Computed values

| compound | space group | theory | result | observed |
|---|---|---|---|---|
| RuAuLaO4 | Pmc21 | r2SCAN+U | mass density 8.11 g/cc; E_hull (compound itself excluded from the hull) 80 meV atom⁻¹ | - |
| IrAl2O6 | C2 | r2SCAN meta-GGA | mass density 6.69 g/cc; E_coh per atom 5.55 eV atom⁻¹ | - |
| Mo5Mn3Er8O28 | C2 | r2SCAN+U | mass density 7.59 g/cc; E_hull (compound itself excluded from the hull) 10 meV atom⁻¹ | - |
| orthorhombic Mn2B | Fddd | r2SCAN meta-GGA | mass density 7.29 g/cc; E_hull (compound itself excluded from the hull) 37 meV atom⁻¹; E_coh per atom 4.49 eV atom⁻¹; density of states at the Fermi level 0.22 per eV per atom | density 7.19 g/cm³ (orthorhombic, FeCrB type, single crystal, X-ray diffraction) |